HSE06@PBE predicts that a sheet of GeSb2SeTe3 has a calculated energy gap of 0.53 eV.